First-principles data

Task: estimate the r2SCAN+D3(BJ)+SOC result for GaAl3N2As2 (Cmm2).
Answer: theoretical band gap 0.00 eV

Task: estimate the PET-OMAD-S (machine-learned potential) result for HgZn3Te3S (Cm).
Answer: formation energy -0.37 eV atom⁻¹

Q: What does N12 give for ScCuSe2 (R-3m)?
A: The cell volume per atom is 24.2 A^3/atom.

Task: estimate the MACE-MPA-0 (machine-learned potential) result for Y2InCu3O6 (C2/m).
Answer: vt (polycrystal) 2.542 km s⁻¹ and Debye temperature ΘD from the average sound velocity 342.2 K